Relaxed structures from a DFT study of Ca on B's site at the coherent twin boundary on (111) in BAs (F-43m); a rotation twin

They can include metastable forms, forms that only their symmetry keeps from distorting, and reference structures, such as a clean host or a free molecule. Many lattices were held, and may come from another functional. Learned potentials proposed many of the starting structures, and made any amorphous part.

A periodic cell with the fault and a point defect at one site (144 As, 143 B and 1 Ca atoms, charge -1), relaxed in r2SCAN:
288
Lattice="10.1538 -5.8623 0 0 11.7246 0 0 0 33.2042" pbc="T T T"
As 8.401 -2.916 1.947
As 1.675 8.733 1.947
As 3.374 -0.007 2.027
As 6.747 -0.001 2.036
As 10.135 -0.016 2.03
As 1.681 2.926 2.027
As 5.043 2.911 2.041
As 8.441 2.918 2.036
As 3.373 5.844 2.036
As 6.748 5.851 2.036
As 10.144 5.856 2.025
As 5.053 8.785 2.03
B 10.083 -3.862 2.596
B 1.696 10.663 2.596
B 5.061 -0.986 2.731
B 8.436 -0.978 2.72
B 10.136 1.935 2.712
B 6.742 1.953 2.735
B 1.676 4.877 2.731
B 5.062 4.863 2.735
B 8.452 4.88 2.71
B 3.371 7.795 2.721
B 6.743 7.81 2.712
B 3.361 1.94 2.767
As 9.816 -3.58 4.565
As 1.808 10.291 4.565
As 5.076 -0.972 4.813
As 8.41 -0.915 4.817
As 10.114 1.893 4.8
As 6.73 1.964 4.818
As 5.066 4.846 4.818
As 1.697 4.882 4.813
As 8.464 4.886 4.782
As 3.413 7.74 4.817
As 6.697 7.811 4.8
As 3.239 1.87 4.854
B 8.386 -4.815 5.446
B 0.023 9.67 5.447
B 6.758 -1.952 5.5
B 10.102 -1.826 5.499
B 5.022 0.997 5.499
B 8.4 0.998 5.496
B 3.375 3.851 5.498
B 6.77 3.908 5.502
B 1.689 6.828 5.5
B 5.065 6.775 5.496
B 3.47 9.661 5.499
Ca 0.791 0.457 5.802
As 8.501 -4.846 7.581
As 3.411 -1.939 7.589
As 6.785 -1.934 7.581
As 5.104 0.989 7.59
As 8.482 0.996 7.573
As 0.027 3.923 7.588
As 3.409 3.925 7.59
As 6.794 3.922 7.579
As 1.718 6.842 7.581
As 5.105 6.846 7.573
As 0.054 9.784 7.581
As 1.862 1.074 7.937
B 5.101 -2.923 8.278
B 8.484 -2.9 8.282
B 6.798 0.024 8.28
B 5.101 2.945 8.287
B 8.493 2.955 8.269
B 0.02 5.878 8.278
B 3.421 5.874 8.28
B 6.807 5.876 8.269
B 1.731 8.797 8.282
B 0.077 0.044 8.371
B 3.485 -0.008 8.401
B 1.737 3.021 8.401
As 5.106 -2.922 10.379
As 8.491 -2.914 10.383
As 0.018 0.01 10.43
As 6.8 0.016 10.38
As 5.099 2.943 10.386
As 8.489 2.948 10.373
As 0.023 5.882 10.379
As 3.414 5.88 10.38
As 6.799 5.876 10.373
As 1.722 8.809 10.383
As 3.453 -0.011 10.462
As 1.717 2.995 10.461
B 8.48 -4.868 11.092
B 3.419 -1.962 11.113
B 6.797 -1.94 11.077
B 1.729 0.998 11.105
B 5.124 0.994 11.113
B 8.488 0.995 11.075
B 0.011 3.941 11.113
B 3.424 3.94 11.113
B 6.794 3.922 11.073
B 1.719 6.855 11.077
B 5.107 6.852 11.074
B 0.025 9.777 11.092
As 6.791 -1.941 13.148
As 8.485 0.992 13.147
As 6.795 3.922 13.146
As 1.716 6.85 13.148
As 5.102 6.85 13.147
As 8.48 -4.869 13.155
As 3.409 -1.956 13.167
As 1.718 0.991 13.165
As 5.112 0.995 13.168
As 0.011 3.929 13.167
As 3.418 3.928 13.168
As 0.024 9.777 13.155
B 6.788 -3.894 13.843
B 1.715 -0.969 13.846
B 5.1 -0.967 13.844
B 8.476 -0.959 13.849
B 0.019 1.969 13.846
B 3.412 1.969 13.85
B 6.799 1.971 13.849
B 1.714 4.899 13.844
B 5.107 4.901 13.849
B 8.484 4.897 13.839
B 0.023 7.825 13.843
B 3.408 7.819 13.849
As 6.785 -3.897 15.911
As 1.71 -0.97 15.912
As 5.096 -0.969 15.912
As 8.475 -0.964 15.914
As 0.016 1.964 15.912
As 3.405 1.965 15.914
As 6.791 1.967 15.914
As 1.71 4.896 15.912
As 5.1 4.897 15.914
As 8.48 4.895 15.909
As 0.018 7.824 15.911
As 3.403 7.82 15.914
B 5.093 -2.923 16.601
B 8.476 -2.921 16.6
B 0.016 0.008 16.6
B 3.402 0.008 16.6
B 6.784 0.011 16.604
B 1.709 2.94 16.6
B 5.097 2.942 16.602
B 8.481 2.941 16.602
B 0.015 5.871 16.601
B 3.403 5.869 16.604
B 6.788 5.873 16.602
B 1.709 8.8 16.6
As 5.088 -2.926 18.668
As 8.473 -2.925 18.667
As 0.012 0.006 18.667
As 3.396 0.006 18.667
As 6.78 0.007 18.669
As 1.704 2.938 18.667
As 5.09 2.938 18.669
As 8.475 2.938 18.668
As 0.011 5.868 18.668
As 3.397 5.867 18.669
As 6.783 5.869 18.668
As 1.704 8.799 18.668
B 8.473 -4.879 19.357
B 3.395 -1.949 19.356
B 6.779 -1.948 19.356
B 1.703 0.983 19.355
B 5.087 0.983 19.357
B 8.472 0.983 19.357
B 0.01 3.914 19.356
B 3.395 3.913 19.357
B 6.781 3.914 19.357
B 1.703 6.844 19.356
B 5.088 6.844 19.357
B 0.011 9.776 19.357
As 8.468 -4.882 21.423
As 3.39 -1.951 21.423
As 6.775 -1.951 21.423
As 1.698 0.98 21.423
As 5.082 0.98 21.423
As 8.467 0.98 21.424
As 0.005 3.911 21.423
As 3.39 3.911 21.423
As 6.775 3.911 21.423
As 1.698 6.842 21.423
As 5.083 6.842 21.424
As 0.006 9.774 21.423
B 6.774 -3.906 22.111
B 1.696 -0.975 22.111
B 5.081 -0.975 22.111
B 8.466 -0.975 22.111
B 0.004 1.956 22.112
B 3.389 1.956 22.111
B 6.773 1.957 22.111
B 1.697 4.887 22.111
B 5.081 4.887 22.111
B 8.466 4.888 22.111
B 0.004 7.819 22.111
B 3.389 7.819 22.111
As 6.768 -3.909 24.177
As 10.152 -3.909 24.177
As 5.075 -0.977 24.177
As 8.46 -0.978 24.177
As 3.384 1.954 24.176
As 6.768 1.954 24.177
As 10.153 1.954 24.177
As 1.691 4.884 24.177
As 5.076 4.884 24.177
As 8.46 4.885 24.177
As 3.383 7.816 24.177
As 1.69 10.747 24.177
B 8.459 -2.932 24.867
B 3.381 0 24.865
B 6.767 0 24.865
B 10.151 -0.001 24.865
B 1.69 2.928 24.865
B 5.074 2.93 24.867
B 8.459 2.93 24.866
B 3.383 5.861 24.865
B 6.767 5.861 24.866
B 10.151 5.861 24.867
B 1.69 8.792 24.867
B 5.075 8.792 24.865
As 8.453 -2.935 26.957
As 3.373 -0.003 26.952
As 6.76 -0.003 26.954
As 10.146 -0.005 26.954
As 1.684 2.924 26.953
As 5.069 2.927 26.957
As 8.453 2.926 26.955
As 3.377 5.857 26.954
As 6.76 5.858 26.955
As 10.145 5.858 26.957
As 1.684 8.789 26.957
As 5.068 8.79 26.954
B 10.145 -3.914 27.65
B 5.064 -0.978 27.64
B 8.452 -0.98 27.647
B 3.375 1.949 27.649
B 10.144 1.948 27.648
B 6.761 1.95 27.65
B 1.684 4.876 27.641
B 5.069 4.881 27.65
B 8.451 4.88 27.647
B 3.376 7.811 27.647
B 6.759 7.812 27.648
B 1.682 10.743 27.65
As 10.14 -3.917 29.716
As 5.056 -0.979 29.701
As 8.445 -0.983 29.712
As 3.371 1.947 29.715
As 6.756 1.948 29.716
As 10.14 1.943 29.712
As 1.679 4.869 29.701
As 5.064 4.878 29.716
As 8.446 4.877 29.711
As 3.371 7.806 29.711
As 6.753 7.811 29.712
As 1.677 10.741 29.716
B 6.741 -1.952 30.382
B 10.139 -1.961 30.396
B 1.679 0.97 30.406
B 5.063 0.971 30.4
B 8.447 0.969 30.404
B 3.372 3.9 30.4
B 6.755 3.901 30.405
B 10.136 3.899 30.399
B 1.679 6.815 30.382
B 5.062 6.832 30.404
B 8.444 6.83 30.399
B 3.371 9.762 30.396
As 6.729 -1.95 32.442
As 1.675 6.803 32.442
As 10.129 -1.965 32.464
As 1.677 0.969 32.478
As 5.059 0.97 32.471
As 8.443 0.967 32.476
As 3.37 3.897 32.47
As 6.75 3.898 32.477
As 10.134 3.892 32.466
As 5.058 6.83 32.476
As 8.437 6.832 32.466
As 3.362 9.755 32.463
B 8.404 -2.921 33.103
B 1.672 8.739 33.103
B 3.373 -0.012 33.161
B 6.747 -0.005 33.162
B 10.135 -0.016 33.158
B 1.676 2.928 33.16
B 5.06 2.922 33.168
B 8.442 2.921 33.165
B 3.369 5.846 33.162
B 6.75 5.852 33.165
B 10.134 5.851 33.157
B 5.053 8.786 33.157

A periodic cell with the fault and a point defect at one site (144 As, 143 B and 1 Ca atoms, charge -1), relaxed in r2SCAN:
288
Lattice="10.1538 -5.8623 0 0 11.7246 0 0 0 33.2042" pbc="T T T"
As 1.687 8.743 1.934
As 10.138 -5.845 2.042
As 8.423 -2.916 1.991
As 3.385 0.008 2.04
As 6.756 0.001 2.046
As 10.142 -0.016 2.035
As 1.689 2.932 2.044
As 5.076 2.929 2.025
As 8.453 2.921 2.04
As 3.385 5.846 2.039
As 6.763 5.857 2.047
As 5.071 8.785 2.04
B 1.688 10.72 2.618
B 10.096 -3.856 2.678
B 5.067 -0.984 2.739
B 8.442 -0.978 2.733
B 10.139 1.931 2.716
B 3.405 1.969 2.733
B 6.76 1.955 2.738
B 1.687 4.883 2.739
B 5.077 4.871 2.738
B 8.459 4.88 2.73
B 3.392 7.793 2.721
B 6.76 7.812 2.732
As 1.726 9.762 4.431
As 9.967 -3.691 4.706
As 5.079 -0.966 4.82
As 8.413 -0.95 4.823
As 3.394 1.945 4.801
As 10.095 1.856 4.819
As 6.772 1.96 4.821
As 1.696 4.876 4.822
As 5.085 4.856 4.822
As 8.464 4.896 4.806
As 3.448 7.728 4.832
As 6.735 7.8 4.819
B 8.436 -4.836 5.484
B 6.755 -1.968 5.507
B 10.105 -1.855 5.511
Ca 1.33 0.283 5.48
B 5.088 1.004 5.498
B 8.403 0.954 5.513
B 10.1 3.804 5.502
B 3.393 3.883 5.504
B 6.776 3.904 5.51
B 1.699 6.816 5.514
B 5.106 6.773 5.516
B 3.46 9.703 5.529
As 8.488 -4.857 7.584
As 3.388 -1.925 7.603
As 6.773 -1.937 7.587
As 5.083 0.995 7.59
As 8.461 0.991 7.586
As 0.006 3.934 7.595
As 3.394 3.925 7.593
As 6.78 3.927 7.587
As 1.704 6.841 7.589
As 5.095 6.847 7.587
As 0.024 9.79 7.593
As 1.754 1.088 7.846
B 5.085 -2.916 8.282
B 8.471 -2.907 8.285
B 0.034 0.042 8.338
B 6.773 0.021 8.287
B 5.087 2.948 8.288
B 8.471 2.951 8.279
B 0 5.882 8.287
B 3.406 5.875 8.284
B 6.793 5.883 8.282
B 1.707 8.799 8.283
B 3.416 0.026 8.367
B 1.706 3.021 8.381
As 10.152 -5.854 10.417
As 5.089 -2.918 10.382
As 8.475 -2.915 10.384
As 3.42 0.005 10.436
As 6.78 0.015 10.384
As 5.084 2.946 10.387
As 8.47 2.947 10.379
As 1.701 2.989 10.445
As 0.006 5.884 10.384
As 3.399 5.88 10.383
As 6.783 5.878 10.38
As 1.704 8.811 10.383
B 8.466 -4.868 11.094
B 3.4 -1.949 11.1
B 6.781 -1.94 11.079
B 10.152 -1.923 11.108
B 1.705 0.999 11.096
B 5.1 0.995 11.105
B 8.47 0.995 11.079
B 3.405 3.938 11.108
B 6.778 3.924 11.078
B 1.703 6.857 11.078
B 5.09 6.854 11.078
B 0.008 9.779 11.092
As 6.777 -1.94 13.149
As 8.47 0.993 13.149
As 6.78 3.924 13.148
As 1.702 6.854 13.148
As 5.088 6.854 13.149
As 8.467 -4.867 13.156
As 3.394 -1.948 13.159
As 1.702 0.994 13.157
As 5.094 0.996 13.162
As -0.001 3.93 13.164
As 3.403 3.929 13.164
As 0.009 9.779 13.154
B 6.776 -3.892 13.844
B 1.701 -0.965 13.842
B 5.086 -0.964 13.842
B 8.464 -0.959 13.848
B 0.006 1.971 13.845
B 3.396 1.971 13.846
B 6.782 1.972 13.848
B 1.701 4.901 13.843
B 5.092 4.903 13.848
B 8.471 4.899 13.84
B 0.009 7.827 13.843
B 3.394 7.825 13.845
As 6.775 -3.895 15.911
As 1.699 -0.966 15.91
As 5.084 -0.965 15.911
As 8.465 -0.963 15.914
As 0.006 1.967 15.911
As 3.393 1.967 15.912
As 6.779 1.969 15.914
As 1.699 4.899 15.911
As 5.088 4.899 15.914
As 8.469 4.897 15.909
As 0.007 7.826 15.911
As 3.392 7.825 15.912
B 5.083 -2.92 16.601
B 8.467 -2.919 16.601
B 0.007 0.011 16.6
B 3.391 0.011 16.6
B 6.774 0.013 16.603
B 1.699 2.943 16.6
B 5.085 2.944 16.601
B 8.47 2.943 16.602
B 0.006 5.873 16.602
B 3.392 5.873 16.602
B 6.778 5.875 16.602
B 1.699 8.804 16.6
As 5.081 -2.922 18.669
As 8.466 -2.922 18.668
As 0.005 0.009 18.668
As 3.39 0.009 18.668
As 6.773 0.01 18.669
As 1.697 2.941 18.668
As 5.083 2.941 18.669
As 8.468 2.941 18.669
As 0.005 5.871 18.669
As 3.39 5.871 18.669
As 6.776 5.872 18.669
As 1.697 8.802 18.668
B 8.467 -4.876 19.358
B 3.389 -1.946 19.358
B 6.773 -1.945 19.357
B 1.697 0.986 19.357
B 5.081 0.986 19.358
B 8.466 0.986 19.358
B 0.004 3.917 19.357
B 3.389 3.917 19.358
B 6.775 3.917 19.357
B 1.697 6.848 19.357
B 5.082 6.848 19.358
B 0.005 9.779 19.358
As 8.465 -4.879 21.425
As 3.387 -1.948 21.425
As 6.772 -1.948 21.425
As 1.695 0.983 21.425
As 5.08 0.983 21.425
As 8.465 0.983 21.425
As 0.003 3.914 21.425
As 3.387 3.914 21.425
As 6.772 3.915 21.425
As 1.695 6.846 21.425
As 5.08 6.846 21.425
As 0.003 9.777 21.425
B 6.772 -3.902 22.114
B 1.695 -0.971 22.114
B 5.079 -0.971 22.114
B 8.464 -0.972 22.114
B 0.002 1.96 22.113
B 3.387 1.96 22.113
B 6.771 1.96 22.114
B 1.695 4.891 22.114
B 5.079 4.891 22.114
B 8.464 4.891 22.114
B 0.003 7.822 22.114
B 3.387 7.822 22.114
As 6.77 -3.905 24.18
As 1.693 -0.974 24.18
As 5.077 -0.973 24.18
As 8.462 -0.974 24.18
As 0 1.957 24.18
As 3.385 1.957 24.179
As 6.77 1.958 24.18
As 1.693 4.888 24.18
As 5.077 4.888 24.18
As 8.462 4.889 24.18
As 0.001 7.82 24.181
As 3.385 7.819 24.181
B 5.077 -2.928 24.869
B 8.461 -2.928 24.871
B 0 0.003 24.87
B 3.384 0.003 24.869
B 6.77 0.003 24.869
B 1.692 2.932 24.868
B 5.077 2.934 24.871
B 8.461 2.934 24.87
B 0 5.865 24.87
B 3.385 5.865 24.87
B 6.769 5.865 24.87
B 1.692 8.796 24.871
As 8.459 -2.932 26.961
As 3.381 0 26.958
As 6.767 0.001 26.958
As 10.151 -0.001 26.959
As 1.69 2.927 26.956
As 5.074 2.931 26.961
As 8.459 2.931 26.959
As 3.382 5.861 26.959
As 6.766 5.862 26.959
As 10.151 5.862 26.959
As 1.69 8.793 26.962
As 5.074 8.794 26.959
B 5.073 -0.975 27.647
B 1.69 4.879 27.645
B 8.458 4.886 27.65
B 10.151 -3.91 27.654
B 8.459 -0.977 27.653
B 3.382 1.953 27.654
B 6.767 1.954 27.654
B 10.151 1.953 27.653
B 5.074 4.885 27.654
B 3.383 7.815 27.653
B 6.766 7.816 27.653
B 1.689 10.748 27.655
As 10.148 -3.913 29.721
As 5.07 -0.976 29.709
As 8.455 -0.979 29.719
As 10.149 1.949 29.719
As 3.38 1.95 29.721
As 6.766 1.952 29.72
As 1.688 4.872 29.706
As 5.073 4.882 29.721
As 8.456 4.884 29.713
As 3.38 7.811 29.718
As 6.762 7.815 29.719
As 1.687 10.746 29.722
B 6.756 -1.951 30.396
B 10.149 -1.959 30.405
B 1.687 0.974 30.413
B 5.073 0.974 30.406
B 8.456 0.973 30.41
B 3.38 3.903 30.406
B 6.768 3.907 30.405
B 10.144 3.907 30.403
B 1.688 6.818 30.387
B 5.073 6.835 30.41
B 8.454 6.835 30.406
B 3.384 9.769 30.401
As 1.686 6.806 32.445
As 6.748 -1.95 32.461
As 10.142 -1.963 32.474
As 1.687 0.974 32.487
As 5.071 0.974 32.477
As 8.455 0.971 32.483
As 3.381 3.9 32.477
As 6.767 3.905 32.474
As 10.146 3.901 32.47
As 5.071 6.833 32.483
As 8.45 6.837 32.476
As 3.377 9.761 32.467
B 8.428 -2.922 33.137
B 1.685 8.748 33.088
B 3.382 -0.008 33.17
B 6.759 -0.002 33.171
B 10.146 -0.014 33.163
B 1.686 2.931 33.174
B 5.081 2.931 33.16
B 8.456 2.927 33.169
B 3.38 5.849 33.166
B 6.763 5.856 33.173
B 10.145 5.861 33.169
B 5.068 8.79 33.167

A periodic cell with the fault and a point defect at one site (144 As, 143 B and 1 Ca atoms, charge -1), relaxed in r2SCAN:
288
Lattice="10.1538 -5.8623 0 0 11.7246 0 0 0 33.2042" pbc="T T T"
As 5.121 2.961 1.93
As 5.072 -2.92 2.043
As 8.432 -2.906 1.989
As 0 0.003 2.042
As 3.38 -0.005 2.037
As 6.776 0.009 2.037
As 1.673 2.937 2.04
As 8.478 2.939 2.036
As 0.003 5.871 2.044
As 3.391 5.874 2.037
As 6.779 5.88 2.032
As 1.697 8.794 2.021
B 3.409 1.972 2.616
B 6.763 -3.891 2.73
B 10.083 -3.884 2.678
B 5.081 -0.965 2.736
B 8.463 -0.967 2.73
B 6.796 1.959 2.718
B 1.698 4.891 2.728
B 5.092 4.91 2.713
B 8.463 4.892 2.736
B 0.015 7.824 2.735
B 3.382 7.824 2.735
B 1.692 10.722 2.729
As 4.263 2.422 4.426
As 9.877 -3.855 4.707
As 6.723 -3.879 4.819
As 5.07 -0.985 4.817
As 8.459 -0.939 4.816
As 6.88 1.943 4.829
As 1.686 4.877 4.804
As 8.472 4.887 4.819
As 5.133 4.986 4.817
As 0.031 7.822 4.82
As 3.384 7.81 4.819
As 1.705 10.735 4.796
B 10.101 -1.956 5.482
B 6.775 -1.935 5.505
B 5.175 0.946 5.525
B 8.535 0.984 5.513
Ca 2.122 1.621 5.462
B 6.795 3.915 5.511
B 3.448 4.006 5.5
B 1.702 6.835 5.507
B 8.354 6.833 5.508
B 5.07 6.901 5.51
B 3.37 9.746 5.495
B 0.025 9.774 5.501
As 6.758 -1.965 7.584
As 10.145 -1.99 7.581
As 5.056 0.96 7.599
As 8.466 0.959 7.584
As 3.38 3.879 7.59
As 6.774 3.898 7.586
As 10.146 3.892 7.59
As 1.683 6.822 7.584
As 5.066 6.834 7.583
As 8.443 6.821 7.592
As 3.374 9.757 7.587
As 1.629 0.874 7.837
B 8.447 -2.95 8.282
B 6.763 -0.013 8.278
B 10.15 -0.029 8.279
B 1.674 2.884 8.335
B 5.08 2.916 8.279
B 8.462 2.909 8.281
B 3.374 5.846 8.276
B 6.754 5.853 8.284
B 1.685 8.777 8.284
B 5.063 8.781 8.284
B 3.378 -0.038 8.362
B 10.086 5.808 8.376
As 8.455 -2.95 10.381
As 3.399 -0.032 10.431
As 6.766 -0.016 10.378
As 10.148 -0.019 10.377
As 1.685 2.93 10.413
As 5.069 2.913 10.379
As 8.454 2.911 10.379
As 3.376 5.848 10.376
As 6.755 5.847 10.381
As 10.11 5.827 10.44
As 1.685 8.781 10.383
As 5.07 8.778 10.381
B 6.764 -1.97 11.076
B 10.142 -1.966 11.091
B 1.681 0.956 11.092
B 5.081 0.962 11.096
B 8.456 0.959 11.075
B 3.382 3.898 11.088
B 6.76 3.891 11.074
B 10.14 3.877 11.104
B 1.684 6.825 11.074
B 5.067 6.825 11.076
B 8.435 6.826 11.104
B 3.381 9.743 11.101
As 6.762 -1.966 13.145
As 8.456 0.962 13.145
As 6.763 3.895 13.144
As 1.686 6.824 13.145
As 5.068 6.826 13.146
As 10.142 -1.966 13.152
As 1.684 0.962 13.153
As 5.078 0.968 13.155
As 3.384 3.898 13.151
As 10.146 3.884 13.16
As 8.445 6.831 13.16
As 3.378 9.748 13.159
B 10.144 -3.92 13.841
B 5.071 -0.99 13.838
B 8.452 -0.989 13.841
B 3.38 1.942 13.838
B 6.768 1.943 13.842
B 10.148 1.934 13.844
B 1.686 4.872 13.836
B 5.073 4.874 13.84
B 8.453 4.872 13.84
B 3.377 7.798 13.844
B 6.756 7.807 13.844
B 1.685 10.731 13.842
As 10.147 -3.918 15.907
As 5.072 -0.987 15.907
As 8.454 -0.986 15.908
As 3.38 1.945 15.906
As 6.767 1.945 15.908
As 10.149 1.94 15.91
As 1.687 4.875 15.905
As 5.073 4.876 15.907
As 8.455 4.875 15.908
As 3.379 7.803 15.91
As 6.76 7.808 15.91
As 1.687 10.736 15.908
B 8.455 -2.94 16.597
B 3.379 -0.01 16.596
B 6.764 -0.009 16.598
B 10.148 -0.012 16.598
B 1.687 2.921 16.596
B 5.073 2.922 16.596
B 8.458 2.921 16.599
B 3.38 5.85 16.598
B 6.764 5.854 16.598
B 10.148 5.852 16.596
B 1.687 8.782 16.597
B 5.069 8.784 16.599
As 8.457 -2.938 18.665
As 3.381 -0.007 18.664
As 6.765 -0.006 18.665
As 10.15 -0.008 18.665
As 1.689 2.924 18.664
As 5.074 2.925 18.664
As 8.458 2.925 18.666
As 3.381 5.854 18.665
As 6.766 5.856 18.665
As 10.15 5.856 18.664
As 1.688 8.786 18.665
As 5.072 8.787 18.666
B 6.765 -1.96 19.354
B 10.15 -1.961 19.354
B 1.689 0.971 19.353
B 5.073 0.971 19.354
B 8.458 0.97 19.354
B 3.381 3.901 19.354
B 6.766 3.902 19.354
B 10.15 3.902 19.354
B 1.689 6.832 19.354
B 5.073 6.833 19.354
B 8.458 6.833 19.354
B 3.38 9.764 19.354
As 6.767 -1.958 21.422
As 10.152 -1.958 21.421
As 1.69 0.973 21.421
As 5.075 0.973 21.422
As 8.459 0.973 21.422
As 3.383 3.904 21.422
As 6.767 3.904 21.422
As 10.152 3.904 21.422
As 1.69 6.835 21.422
As 5.075 6.835 21.422
As 8.459 6.836 21.422
As 3.382 9.767 21.421
B 10.152 -3.911 22.11
B 5.075 -0.98 22.11
B 8.459 -0.981 22.11
B 3.383 1.951 22.11
B 6.767 1.951 22.111
B 10.152 1.951 22.11
B 1.69 4.882 22.11
B 5.075 4.882 22.111
B 8.46 4.882 22.11
B 3.382 7.813 22.11
B 6.767 7.813 22.11
B 1.69 10.744 22.11
As 5.076 -0.978 24.177
As 8.461 -0.978 24.177
As -0.001 1.954 24.176
As 3.384 1.953 24.177
As 6.768 1.953 24.177
As 1.691 4.884 24.177
As 5.076 4.884 24.177
As 8.461 4.884 24.177
As -0.001 7.816 24.177
As 3.384 7.815 24.177
As 6.769 7.815 24.177
As 1.692 10.746 24.176
B 8.461 -2.932 24.867
B 0.001 0 24.865
B 3.383 0 24.866
B 6.768 -0.001 24.866
B 10.152 0 24.866
B 1.692 2.93 24.866
B 5.076 2.93 24.868
B 8.461 2.93 24.866
B 3.384 5.862 24.867
B 6.768 5.862 24.866
B 1.692 8.793 24.868
B 5.076 8.792 24.866
As 5.077 -2.93 26.955
As 8.462 -2.929 26.958
As 0.004 0.004 26.953
As 3.384 0.003 26.954
As 6.769 0.002 26.955
As 1.693 2.934 26.956
As 5.078 2.933 26.959
As 8.464 2.934 26.956
As 0 5.865 26.956
As 3.385 5.864 26.956
As 6.771 5.865 26.956
As 1.693 8.796 26.958
B 5.075 -0.974 27.644
B 6.772 1.957 27.65
B 1.692 4.888 27.647
B 8.468 4.891 27.642
B 6.77 -3.906 27.65
B 1.694 -0.973 27.651
B 8.462 -0.973 27.65
B 0.002 1.958 27.651
B 3.385 1.957 27.651
B 5.078 4.889 27.651
B 0.001 7.819 27.651
B 3.386 7.818 27.651
As 6.77 -3.902 29.716
As 1.695 -0.972 29.718
As 5.075 -0.972 29.705
As 8.461 -0.971 29.717
As 0.003 1.961 29.718
As 3.386 1.959 29.718
As 6.774 1.96 29.715
As 1.692 4.891 29.71
As 5.081 4.892 29.717
As 8.473 4.896 29.703
As 0.003 7.821 29.718
As 3.386 7.82 29.718
B 8.465 -4.878 30.402
B 3.387 -1.95 30.403
B 6.762 -1.944 30.394
B 1.694 0.983 30.41
B 5.08 0.979 30.398
B 8.465 0.983 30.407
B 0.002 3.916 30.403
B 3.382 3.917 30.4
B 6.788 3.923 30.384
B 1.694 6.841 30.402
B 5.079 6.846 30.407
B 0.004 9.777 30.403
As 6.797 3.93 32.443
As 8.465 -4.871 32.471
As 3.387 -1.948 32.474
As 6.758 -1.938 32.458
As 10.152 -1.943 32.474
As 1.694 0.982 32.484
As 5.084 0.988 32.464
As 8.465 0.986 32.48
As 3.389 3.919 32.467
As 1.696 6.842 32.471
As 5.081 6.848 32.48
As 0.008 9.778 32.474
B 8.44 -2.907 33.134
B 5.115 2.96 33.084
B 5.076 -2.921 33.168
B 0 0.006 33.172
B 3.392 0.006 33.167
B 6.77 0.01 33.164
B 1.692 2.94 33.167
B 8.473 2.942 33.163
B 0.004 5.87 33.17
B 3.388 5.869 33.166
B 6.78 5.876 33.16
B 1.697 8.789 33.156
